First-principles data

1. Pb4MnO5 (Cmcm): r2SCAN+U energy of formation -1.39 eV/atom
2. NbC (P-6m2): r2SCAN energy of formation -0.20 eV/atom; vs experimental value: NbC (NaCl type, Fm-3m): formation enthalpy -138.2 kJ/mol